Compound & Symmetry & System & Method & Result & lab value \\
\hline
Tb2Ge2O7 & P41212 & - & r2SCAN+rVV10 & volumetric mass density 6.63 g/cm^3; energy above the convex hull of competing phases 24 meV/atom & - \\
Sr3Ir8Ge7Si & P4mm & - & DFT-r2SCAN & volumetric mass density 10.55 g/cm^3; energy above the convex hull of competing phases 81 meV/atom; energy of cohesion 5.56 eV atom⁻¹; total density of states (TDOS) at EF 0.29 per eV per atom & - \\
NiAs-type PtSn & P63/mmc & no spin & DFT-r2SCAN & volumetric mass density 12.82 g/cm^3; energy of cohesion 5.04 eV atom⁻¹; total density of states (TDOS) at EF 0.344 per eV per atom & PtSn (niggliite, nickeline group, P63/mmc): density 13.18 g/cm³ \\
Sb2(PO4)2(P2O7) & P-3 & - & r2SCAN+rVV10 & volumetric mass density 3.81 g/cm^3; energy above the convex hull of competing phases 30 meV/atom; energy of cohesion 4.99 eV atom⁻¹ & - \\
Ba3Sr3Be2O8 & C2 & - & DFT-r2SCAN & volumetric mass density 5.30 g/cm^3; energy above the convex hull of competing phases 23 meV/atom; energy of cohesion 5.50 eV atom⁻¹ & - \\
Th2NiN & Cmcm & - & DFT (LDA) & volumetric mass density 12.03 g/cm^3; energy above the convex hull of competing phases 147 meV/atom; total density of states (TDOS) at EF 0.65 per eV per atom & - \\
Ca3Y2SiS4 & C2/m & - & DFT-r2SCAN & volumetric mass density 3.21 g/cm^3; energy above the convex hull of competing phases 121 meV/atom; energy of cohesion 5.11 eV atom⁻¹ & - \\
Cu6Al19S32 & Cm & - & DFT-r2SCAN & volumetric mass density 2.78 g/cm^3; energy above the convex hull of competing phases 32 meV/atom; energy of cohesion 4.36 eV atom⁻¹; total density of states (TDOS) at EF 0.25 per eV per atom & - \\
Co5Cu3Al8 & Pm-3m & - & DFT-r2SCAN & volumetric mass density 6.04 g/cm^3; energy above the convex hull of competing phases 40 meV/atom; energy of cohesion 4.40 eV atom⁻¹; total density of states (TDOS) at EF 0.35 per eV per atom & - \\
In2(CN2)3 & C2 & - & DFT-r2SCAN & volumetric mass density 3.76 g/cm^3; energy above the convex hull of competing phases 41 meV/atom; energy of cohesion 5.13 eV atom⁻¹ & - \\
Na2BiNbO6 & R3 & - & DFT-r2SCAN & volumetric mass density 5.41 g/cm^3; energy above the convex hull of competing phases 45 meV/atom; energy of cohesion 4.76 eV atom⁻¹ & - \\
VO[BO2F(OH)] & P212121 & - & r2SCAN+U+rVV10 & volumetric mass density 2.96 g/cm^3; energy above the convex hull of competing phases 62 meV/atom & - \\
Hf6Ge7Se7 & Cmc21 & - & r2SCAN+rVV10 & volumetric mass density 9.39 g/cm^3; energy above the convex hull of competing phases 66 meV/atom; energy of cohesion 5.35 eV atom⁻¹; total density of states (TDOS) at EF 0.12 per eV per atom & - \\
Pd2FeGa & I4/mmm & - & DFT-r2SCAN & volumetric mass density 9.94 g/cm^3; energy above the convex hull of competing phases 112 meV/atom; energy of cohesion 4.30 eV atom⁻¹; total density of states (TDOS) at EF 0.52 per eV per atom & - \\
SrZn15SeS15 & Pc & - & r2SCANh & volumetric mass density 4.14 g/cm^3 & - \\
ordered ZnTe0.5S0.5 & Cm & - & DFT-r2SCAN & volumetric mass density 5.08 g/cm^3; energy above the convex hull of competing phases 50 meV/atom; energy of cohesion 2.77 eV atom⁻¹ & - \\
Cs2AcF5 & Pnma & - & DFT-r2SCAN & volumetric mass density 5.38 g/cm^3; energy above the convex hull of competing phases 15 meV/atom; energy of cohesion 4.88 eV atom⁻¹ & - \\
Sr4AgO6 & C2/c & - & DFT-r2SCAN & volumetric mass density 5.51 g/cm^3; energy of cohesion 4.67 eV atom⁻¹ & - \\
Pd2PBr & P-4m2 & - & DFT-HSE06 & volumetric mass density 6.67 g/cm^3; energy above the convex hull of competing phases 163 meV/atom & - \\
BaSr3HfSnO7S & C2/m & - & DFT-r2SCAN & volumetric mass density 6.05 g/cm^3; energy above the convex hull of competing phases 22 meV/atom; energy of cohesion 5.81 eV atom⁻¹ & - \\
1T-SiTe2 & P-3m1 & - & r2SCAN+D4 & volumetric mass density 5.58 g/cm^3; energy above the convex hull of competing phases 131 meV/atom; total density of states (TDOS) at EF 0.49 per eV per atom & SiTe2 (CdI2 type, P-3m1): density 4.39 g/cm³ (pycnometry) \\
Li2Ni23O24 & R-3m & - & r2SCAN+U & volumetric mass density 6.54 g/cm^3; energy above the convex hull of competing phases 3 meV/atom & - \\
Li2CuP & P63/mmc & - & rev-vdW-DF2 & volumetric mass density 3.35 g/cm^3; energy above the convex hull of competing phases -53 meV/atom; total density of states (TDOS) at EF 0.09 per eV per atom & - \\
TiAg & P-3m1 & - & DFT-r2SCAN & volumetric mass density 7.44 g/cm^3; energy above the convex hull of competing phases 118 meV/atom; energy of cohesion 3.71 eV atom⁻¹; total density of states (TDOS) at EF 0.70 per eV per atom & - \\